Relaxed structures from a DFT study of the solute Sb on the (110) surface of Mo (Im-3m); unreconstructed, with the step along [1-11], on the vicinal (5 4 -1) surface with terraces 11.5 Å wide, one Sb per 8.1 Å of step

They can include metastable forms, forms that only their symmetry keeps from distorting, and reference structures, such as a clean host or a free molecule. Many lattices were held, and may come from another functional.

A slab (68 Mo and 1 Sb atoms), relaxed in PBEsol with the first 33 atoms held:
69
Lattice="8.1268 0 0 0 11.7039 0 0 0 24.6" pbc="T T F"
Mo 0.903 7.524 5.491
Mo 3.612 7.524 5.491
Mo 6.321 7.524 5.491
Mo 1.806 10.032 5.973
Mo 4.515 10.032 5.973
Mo 7.224 10.032 5.973
Mo 0 0.836 6.456
Mo 2.709 0.836 6.456
Mo 5.418 0.836 6.456
Mo 0.903 3.344 6.939
Mo 3.612 3.344 6.939
Mo 6.321 3.344 6.939
Mo 1.806 5.852 7.421
Mo 4.515 5.852 7.421
Mo 7.224 5.852 7.421
Mo 0 8.36 7.904
Mo 2.709 8.36 7.904
Mo 5.418 8.36 7.904
Mo 0.903 10.868 8.387
Mo 3.612 10.868 8.387
Mo 6.321 10.868 8.387
Mo 1.806 1.672 8.869
Mo 4.515 1.672 8.869
Mo 7.224 1.672 8.869
Mo 0 4.18 9.352
Mo 2.709 4.18 9.352
Mo 5.418 4.18 9.352
Mo 0.903 6.688 9.835
Mo 3.612 6.688 9.835
Mo 6.321 6.688 9.835
Mo 1.806 9.196 10.317
Mo 4.515 9.196 10.317
Mo 7.224 9.196 10.317
Mo 0.001 0.003 10.79
Mo 2.709 0.008 10.791
Mo 5.414 0.002 10.786
Mo 0.889 2.528 11.258
Mo 3.589 2.52 11.262
Mo 6.308 2.514 11.264
Mo 4.483 5.049 11.784
Mo 7.188 5.044 11.785
Mo 1.771 5.052 11.785
Mo 5.371 7.539 12.261
Mo 8.079 7.541 12.272
Mo 2.664 7.55 12.28
Mo 0.895 10.044 12.726
Mo 3.6 10.04 12.72
Mo 6.323 10.043 12.739
Mo 1.796 0.838 13.207
Mo 4.512 0.837 13.197
Mo 7.22 0.836 13.199
Mo 5.393 3.337 13.683
Mo 2.689 3.374 13.686
Mo 8.109 3.362 13.684
Mo 0.899 5.879 14.214
Mo 3.607 5.893 14.219
Mo 6.321 5.864 14.209
Mo 7.185 8.325 14.552
Mo 1.818 8.386 14.59
Mo 4.499 8.371 14.57
Mo 2.752 10.941 15.049
Mo 5.339 10.868 15.038
Mo 6.347 1.639 15.511
Mo 0.998 1.738 15.5
Mo 3.652 1.673 15.523
Sb 8.111 10.796 15.56
Mo 1.807 4.138 15.944
Mo 4.544 4.077 15.906
Mo 7.242 4.084 15.912

A slab (68 Mo and 1 Sb atoms), relaxed in PBEsol with the first 33 atoms held:
69
Lattice="8.1268 0 0 0 11.7039 0 0 0 24.6" pbc="T T F"
Mo 0.903 7.524 5.491
Mo 3.612 7.524 5.491
Mo 6.321 7.524 5.491
Mo 1.806 10.032 5.973
Mo 4.515 10.032 5.973
Mo 7.224 10.032 5.973
Mo 0 0.836 6.456
Mo 2.709 0.836 6.456
Mo 5.418 0.836 6.456
Mo 0.903 3.344 6.939
Mo 3.612 3.344 6.939
Mo 6.321 3.344 6.939
Mo 1.806 5.852 7.421
Mo 4.515 5.852 7.421
Mo 7.224 5.852 7.421
Mo 0 8.36 7.904
Mo 2.709 8.36 7.904
Mo 5.418 8.36 7.904
Mo 0.903 10.868 8.387
Mo 3.612 10.868 8.387
Mo 6.321 10.868 8.387
Mo 1.806 1.672 8.869
Mo 4.515 1.672 8.869
Mo 7.224 1.672 8.869
Mo 0 4.18 9.352
Mo 2.709 4.18 9.352
Mo 5.418 4.18 9.352
Mo 0.903 6.688 9.835
Mo 3.612 6.688 9.835
Mo 6.321 6.688 9.835
Mo 1.806 9.196 10.317
Mo 4.515 9.196 10.317
Mo 7.224 9.196 10.317
Mo 0.003 0.012 10.791
Mo 2.71 0.008 10.781
Mo 5.427 0.006 10.789
Mo 0.882 2.537 11.258
Mo 3.596 2.523 11.256
Mo 6.302 2.533 11.257
Mo 4.464 5.048 11.791
Mo 1.764 5.052 11.784
Mo 7.189 5.053 11.798
Mo 2.668 7.532 12.267
Mo 5.38 7.537 12.271
Mo 8.098 7.529 12.288
Mo 3.615 10.044 12.705
Mo 6.312 10.038 12.704
Mo 0.898 10.057 12.718
Mo 1.813 0.843 13.199
Mo 4.521 0.838 13.186
Mo 7.228 0.866 13.206
Mo 2.671 3.359 13.664
Mo 5.377 3.353 13.677
Mo 8.096 3.38 13.696
Mo 3.521 5.88 14.231
Mo 6.23 5.862 14.221
Mo 4.522 8.386 14.582
Mo 7.202 8.396 14.569
Mo 1.899 8.523 14.581
Mo 0.007 10.909 15.031
Mo 5.423 10.877 15.014
Mo 2.713 10.9 15.066
Sb 0.686 6.281 15.419
Mo 0.949 1.648 15.524
Mo 3.65 1.642 15.512
Mo 6.339 1.629 15.525
Mo 4.481 4.039 15.938
Mo 7.163 4.053 15.892
Mo 1.91 3.954 15.984

A slab (68 Mo and 1 Sb atoms), relaxed in PBEsol with the first 33 atoms held:
69
Lattice="8.1268 0 0 0 11.7039 0 0 0 24.6" pbc="T T F"
Mo 0.903 7.524 5.491
Mo 3.612 7.524 5.491
Mo 6.321 7.524 5.491
Mo 1.806 10.032 5.973
Mo 4.515 10.032 5.973
Mo 7.224 10.032 5.973
Mo 0 0.836 6.456
Mo 2.709 0.836 6.456
Mo 5.418 0.836 6.456
Mo 0.903 3.344 6.939
Mo 3.612 3.344 6.939
Mo 6.321 3.344 6.939
Mo 1.806 5.852 7.421
Mo 4.515 5.852 7.421
Mo 7.224 5.852 7.421
Mo 0 8.36 7.904
Mo 2.709 8.36 7.904
Mo 5.418 8.36 7.904
Mo 0.903 10.868 8.387
Mo 3.612 10.868 8.387
Mo 6.321 10.868 8.387
Mo 1.806 1.672 8.869
Mo 4.515 1.672 8.869
Mo 7.224 1.672 8.869
Mo 0 4.18 9.352
Mo 2.709 4.18 9.352
Mo 5.418 4.18 9.352
Mo 0.903 6.688 9.835
Mo 3.612 6.688 9.835
Mo 6.321 6.688 9.835
Mo 1.806 9.196 10.317
Mo 4.515 9.196 10.317
Mo 7.224 9.196 10.317
Mo 2.706 0.007 10.8
Mo 5.407 0.009 10.792
Mo 8.124 0.003 10.792
Mo 0.882 2.523 11.261
Mo 3.586 2.53 11.273
Mo 6.296 2.528 11.27
Mo 1.768 5.05 11.786
Mo 4.475 5.054 11.794
Mo 7.186 5.052 11.776
Mo 2.671 7.538 12.274
Mo 5.369 7.538 12.274
Mo 8.09 7.549 12.262
Mo 0.887 10.032 12.729
Mo 3.599 10.039 12.733
Mo 6.306 10.037 12.738
Mo 1.79 0.834 13.212
Mo 4.498 0.846 13.223
Mo 7.211 0.826 13.203
Mo 2.695 3.349 13.675
Mo 5.405 3.354 13.675
Mo 8.118 3.357 13.678
Mo 0.875 5.882 14.2
Mo 3.595 5.855 14.239
Mo 6.319 5.881 14.201
Mo 1.81 8.381 14.575
Mo 4.526 8.379 14.572
Mo 7.234 8.372 14.58
Mo 2.696 10.892 15.037
Mo 5.396 10.906 15.065
Mo 8.113 10.879 15.064
Mo 0.871 1.628 15.484
Mo 3.605 1.704 15.526
Mo 6.326 1.666 15.489
Mo 4.65 4.111 15.904
Mo 7.286 4.087 15.877
Sb 1.936 4.229 16.357

A slab (69 Mo and 1 Sb atoms), relaxed in PBEsol with the first 33 atoms held:
70
Lattice="8.1268 0 0 0 11.7039 0 0 0 24.6" pbc="T T F"
Mo 0.903 7.524 5.491
Mo 3.612 7.524 5.491
Mo 6.321 7.524 5.491
Mo 1.806 10.032 5.973
Mo 4.515 10.032 5.973
Mo 7.224 10.032 5.973
Mo 0 0.836 6.456
Mo 2.709 0.836 6.456
Mo 5.418 0.836 6.456
Mo 0.903 3.344 6.939
Mo 3.612 3.344 6.939
Mo 6.321 3.344 6.939
Mo 1.806 5.852 7.421
Mo 4.515 5.852 7.421
Mo 7.224 5.852 7.421
Mo 0 8.36 7.904
Mo 2.709 8.36 7.904
Mo 5.418 8.36 7.904
Mo 0.903 10.868 8.387
Mo 3.612 10.868 8.387
Mo 6.321 10.868 8.387
Mo 1.806 1.672 8.869
Mo 4.515 1.672 8.869
Mo 7.224 1.672 8.869
Mo 0 4.18 9.352
Mo 2.709 4.18 9.352
Mo 5.418 4.18 9.352
Mo 0.903 6.688 9.835
Mo 3.612 6.688 9.835
Mo 6.321 6.688 9.835
Mo 1.806 9.196 10.317
Mo 4.515 9.196 10.317
Mo 7.224 9.196 10.317
Mo 2.705 0.005 10.797
Mo 5.412 0.002 10.799
Mo 8.122 0.002 10.799
Mo 0.884 2.528 11.266
Mo 3.59 2.524 11.268
Mo 6.301 2.523 11.266
Mo 1.769 5.05 11.793
Mo 4.489 5.036 11.755
Mo 7.197 5.054 11.799
Mo 5.381 7.548 12.274
Mo 2.67 7.554 12.264
Mo 8.096 7.557 12.276
Mo 3.593 10.032 12.744
Mo 6.295 10.028 12.744
Mo 0.877 10.059 12.714
Mo 1.8 0.83 13.217
Mo 4.511 0.84 13.218
Mo 7.214 0.842 13.213
Mo 2.675 3.341 13.687
Mo 8.099 3.346 13.698
Mo 5.391 3.362 13.689
Mo 3.65 5.848 14.116
Mo 6.347 5.881 14.209
Mo 0.903 5.901 14.276
Mo 1.809 8.41 14.61
Mo 4.527 8.357 14.65
Mo 7.215 8.374 14.583
Mo 8.119 10.901 15.044
Mo 2.707 10.888 15.064
Mo 5.392 10.897 15.052
Mo 0.895 1.631 15.532
Mo 3.623 1.714 15.516
Mo 6.319 1.692 15.528
Mo 1.774 4.089 15.922
Mo 7.204 4.103 15.936
Mo 4.538 4.183 15.947
Sb 2.745 6.67 16.604

A slab (69 Mo and 1 Sb atoms), relaxed in PBEsol with the first 33 atoms held:
70
Lattice="8.1268 0 0 0 11.7039 0 0 0 24.6" pbc="T T F"
Mo 0.903 7.524 5.491
Mo 3.612 7.524 5.491
Mo 6.321 7.524 5.491
Mo 1.806 10.032 5.973
Mo 4.515 10.032 5.973
Mo 7.224 10.032 5.973
Mo 0 0.836 6.456
Mo 2.709 0.836 6.456
Mo 5.418 0.836 6.456
Mo 0.903 3.344 6.939
Mo 3.612 3.344 6.939
Mo 6.321 3.344 6.939
Mo 1.806 5.852 7.421
Mo 4.515 5.852 7.421
Mo 7.224 5.852 7.421
Mo 0 8.36 7.904
Mo 2.709 8.36 7.904
Mo 5.418 8.36 7.904
Mo 0.903 10.868 8.387
Mo 3.612 10.868 8.387
Mo 6.321 10.868 8.387
Mo 1.806 1.672 8.869
Mo 4.515 1.672 8.869
Mo 7.224 1.672 8.869
Mo 0 4.18 9.352
Mo 2.709 4.18 9.352
Mo 5.418 4.18 9.352
Mo 0.903 6.688 9.835
Mo 3.612 6.688 9.835
Mo 6.321 6.688 9.835
Mo 1.806 9.196 10.317
Mo 4.515 9.196 10.317
Mo 7.224 9.196 10.317
Mo 0.001 0.001 10.797
Mo 2.709 0.002 10.799
Mo 5.411 -0.001 10.792
Mo 0.887 2.528 11.258
Mo 3.591 2.525 11.261
Mo 6.303 2.519 11.263
Mo 1.773 5.049 11.784
Mo 4.486 5.044 11.786
Mo 7.188 5.052 11.786
Mo 2.689 7.531 12.239
Mo 8.096 7.55 12.281
Mo 5.395 7.551 12.28
Mo 0.894 10.039 12.732
Mo 3.595 10.03 12.743
Mo 6.311 10.043 12.741
Mo 1.797 0.841 13.222
Mo 4.5 0.827 13.219
Mo 7.203 0.865 13.186
Mo 2.68 3.353 13.687
Mo 5.381 3.361 13.689
Mo 8.094 3.36 13.692
Mo 0.912 5.87 14.204
Mo 3.621 5.884 14.207
Mo 6.338 5.884 14.224
Mo 1.859 8.323 14.577
Mo 4.546 8.388 14.582
Mo 7.257 8.377 14.649
Mo 2.682 10.879 15.136
Mo 5.383 10.886 15.062
Mo 8.07 10.954 15.07
Mo 0.938 1.688 15.527
Mo 3.612 1.664 15.517
Mo 6.342 1.671 15.496
Mo 1.815 4.119 15.909
Mo 4.529 4.119 15.908
Mo 7.221 4.111 15.922
Sb 0.916 9.276 16.931
